{"compound": "gaseous BeBr", "system": "name: beryllium monobromide", "method": "ωB97M-V//ωB97X-D3(BJ)", "Be 2s component of the MO hosting the attached electron after geometry relaxation of the anion [%]": 75, "Br 4p component of the MO hosting the attached electron after geometry relaxation of the anion [%]": 10, "fraction of the excess-electron orbital not spanned by the occupied free-atom shells at the anion equilibrium geometry [%]": 13, "root-mean-square (RMS) radius of the orbital occupied by the extra electron in the geometry-optimized anion [Å]": 2.1}
{"compound": "gaseous BeI", "system": "name: beryllium monoiodide", "method": "ωB97M-V//ωB97X-D3(BJ)", "Be 2s component of the MO hosting the attached electron after geometry relaxation of the anion [%]": 72, "I 5p component of the MO hosting the attached electron after geometry relaxation of the anion [%]": 16, "fraction of the excess-electron orbital not spanned by the occupied free-atom shells at the anion equilibrium geometry [%]": 10, "root-mean-square (RMS) radius of the orbital occupied by the extra electron in the geometry-optimized anion [Å]": 2.2}